Computed values

[r2SCAN] CrB-type TaB: formation energy = -0.88 eV per atom
[vdW-DF-cx] NbTe3 (Cmcm): formation energy = -0.40 eV per atom
[r2SCAN] Y2ReC2 (Pnma): formation energy = -0.55 eV per atom
[r2SCAN] Sc5Ge2 (C2/c): formation energy = -0.64 eV per atom
[r2SCAN] Er2InTe (Cmcm): formation energy = -1.07 eV per atom
[r2SCAN] Zr4Rh2N (Fd-3m): formation energy = -1.11 eV per atom
[r2SCAN] V6GaSi (Pm-3): formation energy = -0.37 eV per atom
[r2SCAN+rVV10] FeSi2 (Cmce), spin polarization neglected: formation energy = -0.31 eV per atom [measured: FeSi2 (Cmce): formation enthalpy = -81.6 kJ/mol, or -0.282 eV/atom (298 K)]